Computed values

bare iridium (111) substrate, loss peak (mostly the wag of CH2 bonded to C and Ir) in the infrared difference spectrum (after less before, reacting groups only, field normal to the surface, 20 cm-1 line width) of the step Et* + H* → C2H6 (earlier: C2H6 dissociates at a bond to H), 1.0 nm² supercell by r2SCAN+rVV10 (remark: not checked against measurements; the product may have lower forms) -> decrease in IR intensity per cell (single-line equivalent, matched by peak height) 7.2 km/mol
CH2NCH adsorbed on Al-terminated Ni2Al3(10-11) by rev-vdW-DF2 -> sum of net atomic Bader charges over the adsorbate -1.68 e, ΔΦ (after minus before adsorption) at one adsorbate per 1.21 nm² 0.00 eV, harmonic ν_max of the adsorbate 3003 cm⁻¹
amorphous gallium zinc oxide with an atomic Ga:Zn ratio of 1:2, 48 Zn atoms, pristine, quenched model 7 by HSE06 on r2SCAN geometries (remark: such values missed their lab check; a learned potential made the glass) -> average absolute nuclear quadrupole coupling constant C_Q of ⁶⁷Zn across all sites 24.4 MHz, mean abs(C_Q) of ⁶⁷Zn (45 sites, Zn–O CN = 4) 23.4 MHz
vapor-phase conversion of MoF5 and SiH2I2 into MoF4I and SiH2FI by exchange of ligands by r2SCAN-D4//ωB97X-D3(BJ) (remark: not checked against measurements) -> ΔrH(298 K) -62.6 kJ/mol
NiCl2(10-14), reaction Ni* + 2 Cl* + 2 Hacnac(g) → Ni vacancy + Ni(acnac)2(g) + 2 HCl(g) (acnac = 4-iminopent-2-en-2-olate) at a top Ni atom (originally bonded to 5 Cl), 1.44 nm² cell by r2SCAN+rVV10 (remark: this method missed its lab check on which materials etch) -> overall reaction energy per removed atom 2.38 eV
SiO2 on 4H-SiC(1-100), Si dangling bond (backed by three C) (charge 0; spin moment 1 μB; 0.4 Å into the 4H-SiC from the interface; nearest its centre are Si at 0.0 Å, C at 1.9 Å and C at 1.9 Å) in a stack by PBEsol on HSE06 geometries (remark: atoms' shifts narrowly missed their lab check; one small model of the interface) -> defect-induced Si 2p BE shift in the initial-state approximation (one atom, 0.0 Å from the defect center) 0.25 eV, initial-state ΔBE(C 1s) due to the defect (single atom, 3rd highest ΔBE of 3 site types 1.9 Å from defect center) 0.03 eV, defect-induced C 1s core-level binding energy shift (initial-state approximation, single atom at 1.9 Å from the defect centre, 2nd highest in value of 3 groups there) 0.13 eV, defect-induced C 1s BE shift without final-state effects (one atom 1.9 Å from the defect center, maximum signed value of the 3 site types there) 0.19 eV, defect-induced O 1s BE shift in the initial-state approximation (one atom, 2.6 Å from the defect center) -0.01 eV, change in Si 2p binding energy on introducing the defect (initial-state model, 3-atom average at 3.0 Å from the defect centre) 0.03 eV
gallium(III) nitride (GaN), Li-on-Ga substitution next to a Mg-on-Ga substitution, net spin moment: 1 μB for charge -2, 0 μB for charge -3 by hybrid DFT (HSE06) (remark: the pair isn't bound at some charges) -> (-3/-2) charge transition level above the VBM 1.97 eV, (-3/-2) charge transition level below the CBM 1.25 eV
corundum (aluminium oxide), Ca-on-Al substitution next to a Si-on-Al substitution, energetically preferred configuration in each charge state by DFT (r2SCAN) (remark: not checked against measurements) -> relaxation volume in charge state +1 with the Fermi level at the valence band maximum 9.3 Å³, relaxation volume (charge state +1, electron reservoir at the CBM) 17.2 Å³
bare cubic TaN(100), distorted, etch step HBr(g) → Br (on 1 Ta) + H (on 1 N) (HBr splitting its H-Br bond, starting over Ta and N), surface unit cell of 1.54 nm² by r2SCAN+rVV10 (remark: its electronic state is in doubt; the ideal slab's distortion is peculiar to this cell) -> zero-point vibrational energy correction to the reaction energy, separated reactants to product 0.18 eV
m-zirconium oxide, Ga-on-Zr substitution next to an interstitial F atom, charge -1, spin 1/2, about C1 symmetry, nucleus: Zr with 7 O at 2.09 to 2.29 Å and 1 F at 2.15 Å, 2.22 Å from the atom with the most spin by PBEsol on HSE06 geometries (remark: this charge is never the stable one; the isotropic part is numerically unsure by about 3 MHz; the isotropic part lacks core polarization) -> isotropic ⁹¹Zr HFCC 9.79 MHz
reaction SiH2I2* → SiH2I* + I* on Si-terminated tetragonal MoSi2(112) precovered with 2.4 (CH3)3CN per nm², 1.65 nm² surface supercell by optB88-vdW//rev-vdW-DF2 (remark: the same calculation in rev-vdW-DF2 missed its lab check on clean surfaces' barriers) -> barrier height from the adsorbed reactant to the transition state 0.53 eV, reverse Ea relative to isolated adsorbed products 1.55 eV
OH-terminated amorphous SiO2 (4.1 OH nm⁻²), band of the bend of OH bonded to Si (the lower in wavenumber of 2 such; 2 modes per cell) at the reacting site before the step O-H* + O-HfCl3* → (O)2HfCl2* + HCl (earlier: HfCl4 binds at O-H and loses Cl as HCl), 1.5 nm² supercell by r2SCAN+rVV10 (remark: such values missed their lab check in r2SCAN+rVV10; one small patch, and a learned potential made the glass) -> ν̃_harm of the band's lowest-wavenumber component 871 cm⁻¹, ω_harm (highest mode of the band) 878 cm⁻¹
OsAl (space group Pm-3m), Na migration by the vacancy mechanism, on Os's site, paired with a vacancy of Os by DFT (r2SCAN) -> Q_Bader(Na), lowest-energy state 0.72 e, local magnetic moment on Na in the most stable configuration 0 Bohr magnetons, ΔV_rel (ground state) 6.0 Å³, shortest Na-Al distance in the lowest-energy state 2.71 angstrom, shortest Na-Os distance in the lowest-energy state 2.98 angstrom
amorphous oxide with a metal composition of In:Ga:Zn = 2:1:2, O atom (bonded to 2 In and 1 Ga; 3.24 Å from the defect) at interstitial H (charge -1; as H on metal; nearest metals In at 1.8 Å, In at 2.0 Å, Zn at 2.4 Å, Zn at 2.7 Å and In at 3.2 Å) by DFT (r2SCAN) (remark: such values missed their lab check; a learned potential made the glass; usually not the lowest form at this charge) -> ¹⁷O quadrupolar coupling constant C_Q 5.33 MHz, quadrupolar asymmetry parameter ηQ 0.10
second intermediate in the aqueous cleavage of the Si-Si bond of Si(OH)3-Si(SiH3)(GeH3)2 (a cluster model of SiGe) by HF, 3 further explicit waters, etchant at 1 mol/L, associative path; at this point: with the bond broken and a new group on the center by B3LYP-D4/C-PCM -> silicon–silicon separation along the bond to the leaving group 4.309 angstrom, internuclear separation R(Si–F) of the new bond 1.606 angstrom, angle subtended at the central atom by the added group and the leaving group 125 deg
clean InN(10-10), reaction NH3(g) → NH2* + H* (dissociative adsorption; NH2 goes to the In atom and H to the N atom) at two top atoms that face each other across a trough (bare In and bare N), 1.61 nm² cell by r2SCAN+rVV10 -> N–In distance for the bond formed in the reaction, in the product 2.11 angstrom, H–N distance for the bond formed in the reaction, in the product 1.03 angstrom
reaction Ni(CH2CHCH2)Cp(g) + 5 AlH3(N(CH3)3)(g) → NiAl3(s) + AlH2(CH2CHCH2)(g) + AlCp(g) + 5 N(CH3)3(g) + 13/2 H2(g) by CCSD(T) with measured sublimation enthalpies and rev-vdW-DF2's formation energy of the solid -> ΔrH(298 K) 0.45 eV
gas-phase reaction MoH2Cp2 + cyclo[NHSiH2NHSiH2] → MoH(cyclo[NSiH2NHSiH2])Cp2 + H2, second reactant: a molecular model of a silazane ring of two Si; surface modeled: silicon nitride by transition-state theory with Eckart tunneling on r2SCAN-D4//ωB97X-D3(BJ) (remark: not checked against measurements; a structure keeps a stray imaginary mode) -> log10 of the high-pressure-limit rate constant (cm³ molecule⁻¹ s⁻¹) at 100 °C -44.5, log10 of the high-pressure-limit rate constant (cm³ molecule⁻¹ s⁻¹) at 200 °C -38.3, log10 of the high-pressure-limit rate constant (cm³ molecule⁻¹ s⁻¹) at 300 °C -34.2, log10 of the high-pressure-limit rate constant (cm³ molecule⁻¹ s⁻¹) at 400 °C -31.3
monoclinic HfO2 (space group P21/c), C on O's site next to Ca on Hf's site, charge -1, spin 1/2, on the O site with 3 Hf at a mean 2.08 Å, about C1 symmetry, nucleus: Hf with 6 O at 2.03 to 2.28 Å and 1 C at 2.22 Å, 2.22 Å from the atom with the most spin by r2SCAN on HSE06 geometries (remark: the isotropic part lacks core polarization) -> A_iso(¹⁷⁷Hf) -26.0 MHz, dipolar ¹⁷⁷Hf hyperfine coupling constant T (A∥ = a_iso + 2T) 1.22 MHz
amorphous Ga-Zn oxide (Ga:Zn = 1:1), O atom (bonded to 2 Ga and 2 Zn; 3.91 Å from the defect) at interstitial H (charge -1; as a hydroxyl; nearest metals Zn at 2.3 Å, Zn at 2.5 Å, Zn at 2.6 Å, Zn at 2.6 Å and Ga at 2.8 Å) by DFT (r2SCAN) (remark: such values missed their lab check; a learned potential made the glass; metals trap two of the electrons) -> ¹⁷O quadrupolar coupling constant C_Q 3.74 MHz, quadrupolar asymmetry parameter ηQ 0.67
the reaction H2O* → OH* + H* on Ru(0001) precovered with 1.9 (MeCp) per nm², 1.59 nm² cell by harmonic transition-state theory on rev-vdW-DF2 (remark: this method missed its lab check on clean surfaces' barriers) -> log10 kf(200 °C) in s⁻¹ 7.5, log10 kf(300 °C) in s⁻¹ 8.4, log10 kf(400 °C) in s⁻¹ 9.0, log10(k_rev/s⁻¹) at 300 °C, per site at unit coverages 2.3
HCl-adsorbed Cu2O(111) (surface density 2.4 HCl nm⁻², no preadsorbed species), removal of one surface atom as CuCl(g), surface unit cell of 1.24 nm² by HSE06//r2SCAN+rVV10 (remark: not checked against measurements; a rebuilt layer, which a real surface needn't reach; an upper bound) -> energy required for removal at the least strongly held site found, any ligands being taken from the surface 2.78 eV
amorphous oxide with a metal composition of In:Ga:Zn = 3:1:1, In atom (bonded to 6 O; 3.28 Å from the defect) at an O vacancy holding two H (charge 0; as two H on metals; the missing O was bonded to 1 In and 2 Ga; nearest metals Ga at 2.0 Å, Ga at 2.2 Å, In at 2.7 Å, In at 3.4 Å and In at 3.6 Å) by DFT (r2SCAN) (remark: not checked against measurements; a learned potential made the glass; with the core hole its sign may differ) -> In 1s binding energy shift in the initial-state approximation, relative to the In mean in the pristine film -0.16 eV, defect-induced initial-state shift in the In 1s binding energy of the same atom 0.30 eV
the reaction H2O* + O* → 2 OH* on Ru/Si-terminated CsCl-type RuSi(110) precovered with 14.4 Si per nm², 0.97 nm² cell by optB88-vdW//rev-vdW-DF2 (remark: the same calculation in rev-vdW-DF2 missed its lab check on clean surfaces' barriers; the surface itself rearranges; it binds differently on the clean surface) -> transition-state energy relative to that on the clean surface, both referenced to the gas phase -1.04 eV
IrAl (space group #221), Ni_Ir at the (110) APB, shift vector 1/2[1-11], laterally offset from the ideal fault structure by PBEsol on r2SCAN geometries (remark: not checked against measurements; the reference site may not be converged) -> segregation energy at the site closest to the fault plane (negative = bound) -0.314 eV
individual tin atom adsorbed on Si(111) whose outermost atoms are each terminated by one fluorine atom by r2SCAN+rVV10 (remark: this method missed its lab check on barriers; the search for paths was incomplete; a lower site may have been missed; the adatom is metastable, as it's lower once it enters or rearranges the surface; it may sink or react before it hops; a saddle lies slightly off the traced path; an idealized termination) -> adatom migration barrier for hopping in the most favourable direction 0.192 eV
amorphous indium gallium zinc oxide (In:Ga:Zn = 5:1:6 in atomic ratio) with interstitial hydrogen, independent structural model 1 with 162 atoms by r2SCAN + transition-state theory (remark: a learned potential made the glass; not checked against measurements) -> proton diffusivity relative to that of the deuteron at 100 °C 1.6, proton diffusivity relative to that of the deuteron at 200 °C 1.6, proton diffusivity relative to that of the deuteron at 300 °C 1.6
ScAl (space group #221), vacancy-assisted Ga migration, on the Al sublattice, in a pair with one Al vacancy by optB86b-vdW on r2SCAN geometries (remark: not checked against measurements) -> impurity–vacancy binding energy (positive if attractive) 0.08 eV
amorphous In-Ga-Zn oxide (In:Ga:Zn = 1:3:2), Zn atom (bonded to 3 O and 1 H; to 4 O without the defect; 1.73 Å from the defect) at an O vacancy holding one H (charge +1; as H on metal; the missing O was bonded to 1 Ga and 3 Zn; nearest metals Zn at 1.9 Å, Zn at 1.9 Å, Ga at 2.4 Å, Zn at 3.0 Å and Ga at 3.4 Å) by DFT (r2SCAN) (remark: not checked against measurements; a learned potential made the glass; without the cell's charged background, about 0.2 eV higher per unit of positive charge; with the core hole its sign may differ) -> Zn 1s binding energy shift in the initial-state approximation, relative to the Zn mean in the pristine film 0.32 eV, defect-induced initial-state shift in the Zn 1s binding energy of the same atom 0.30 eV
dissociation of adsorbed CH3OH to adsorbed CH2OH and H on Mo(321) with 1.8 preadsorbed acetylacetonate ligands per nm², 1.67 nm² cell, acac: acetylacetonate by harmonic transition-state theory on r2SCAN+rVV10//rev-vdW-DF2 (remark: the same calculation in rev-vdW-DF2 missed its lab check on clean surfaces' barriers; the layer has a lower arrangement that the search missed; any barrier to entering the layer is left out) -> log10 of the reactive sticking probability at 300 °C, assuming no blocking by the layer 0.0
F-43m ZnTe containing 2.8×10²⁰ cm⁻³ of N_Te defects (1.56% of Te sites), periodically repeated neutral impurity, at the pure host's r2SCAN+rVV10 lattice constants, SOC not included by DFT (r2SCAN) (remark: not checked against measurements) -> energy shift on doping of the lowest component of the split conduction band minimum -0.327 eV, spectral weight (split conduction band edge, lowest level) 53 %, change in energy on doping of the second-lowest level arising from the conduction band edge splitting 0.203 eV, spectral weight of the second-lowest CBM-derived level 41 %
3C-SiC (space group F-43m), Cu on Si's site, charge -1, 2 unpaired electrons by r2SCAN + T-matrix (remark: not checked against measurements; the defect's scattering is probably a little low; a charged defect's resonance can depend on the cell's size; leaves out scattering by the defect's spin or reorientation; rough, as its electronic state depends on the k-points; sensitive to a small gap between the defect's levels) -> lowest phonon scattering resonance frequency (sharp or broad) from phase-shift analysis 3.4 THz